Simulation summary

the transition state of the gas-phase oxidative addition Pt(CH3)2 + N2H4 → Pt(CH3)2(NH2)2, singlet path, step 2 of 2 / ωB97X-D3(BJ) (remark: spin-contaminated) / N-N distance (bond that the reaction breaks) 2.00 Å / N-N Mayer bond order (bond that the reaction breaks) 0.54 / Pt-N distance (shorter bond that the reaction forms) 1.96 Å / Pt-N Mayer bond order (shorter bond that the reaction forms) 0.82 / Pt-N distance (longer bond that the reaction forms) 2.22 Å / Pt-N Mayer bond order (longer bond that the reaction forms) 0.44
gaseous N2⁺, doublet, cation of: nitrogen / ωB97X-D3(BJ) / N-N distance 1.104 Å
reactant complex of the gas-phase oxidative addition Rh(acac)(CO) + N2H4 → Rh(acac)(NH2)2(CO), singlet; acac: acetylacetonate / ωB97X-D3(BJ) / N-N distance (bond that the reaction breaks) 1.46 Å / N-N Mayer bond order (bond that the reaction breaks) 1.05 / Rh-N distance (shorter bond that the reaction forms) 2.07 Å / Rh-N Mayer bond order (shorter bond that the reaction forms) 0.57 / Rh-N distance (longer bond that the reaction forms) 2.99 Å / Rh-N Mayer bond order (longer bond that the reaction forms) 0.04